DFT results

Task: estimate the SevenNet-l3i5 (machine-learned potential) result for Mg2LaPd in Cmcm.
Answer: cell volume per atom 23.9 Å^3/atom

Q: What does r2SCAN+rVV10 give for Ta at the Mo position (site 1 of 3) in Mo3 S3 Te5 V1 in P1, triclinic (1-in-6 replacement)?
A: The mean density of states in a window of roughly ±0.4 eV centred on E$_{F}$ is 0.440 states/eV per atom.

Task: estimate the HSE06 result for the (0 0 1) C1 N4 Sc5 surface in I4/m, tetragonal (4.5 Å thick layer).
Answer: mean density of states in a window of roughly ±0.2 eV centred on E$_{F}$ 0.322 states/eV per atom

Q: What does HSEsol give for the (1 0 0) Al2 As1 B1 P2 surface in I-4m2, tetragonal (9.1 Å thick layer)?
A: The ionization potential is 5.40 eV.